| crystal | space group | case | method | Seebeck coefficient α for a doping density of 1e+18/cm³ at 600 K [uV/K] | Seebeck coefficient α for a doping density of 1e+19/cm³ at 600 K [uV/K] | Seebeck coefficient α for a doping density of 1e+20/cm³ at 600 K [uV/K] | Seebeck coefficient α for a doping density of 1e+21/cm³ at 600 K [uV/K] |
|---|---|---|---|---|---|---|---|
| Cd(N2H5)2(SO4)2 (cadmium hydrazinium sulfate) | P-1, triclinic | holes | HSE06 + spin-orbit coupling | 748 | 550 | 353 | 162 |